ωB97X-D3(BJ) gives the gas-phase abstraction MoO2(acac)2 + CH3 → MoO2(CH3C(O)CHC(CH2)O)(acac) + CH4 (acac: acetylacetonate) a first product's Hirshfeld charge on molybdenum of 0.92 e, a r(C–H) for the bond formed in the second product of 1.10 Å, a Mayer's bond order for the new carbon-hydrogen bond in the second-listed product of 1.00 and a Hirshfeld charge on C in the second product of -0.17 e.